Calculated properties

Compound	System	Theory	Remark	Y 3d binding energy shift with respect to the corresponding site in the pristine bulk [eV]	Y 3d binding energy minus its site-averaged value in the defect-free lattice [eV]
C-type yttrium oxide	Al_Y–O_i complex, charge 0, on the Y site with 6 O at 2.25 to 2.33 Å, atom: Y with 7 O at 2.23 to 2.46 Å, 2.5 Å from the defect	PBEsol ΔSCF on r²SCAN geometries	such values missed their lab check, which had only other elements	-0.08	-0.11